When ordered WSnTe₀.₅S₃.₅ [P1] is calculated with HSE06 (remark: doubtful: it includes the strain energy of another functional's geometry), the ΔH_mix relative to WSnTe₄ (Cm) and WSnS₄ (Cm) is -7.463 meV per atom.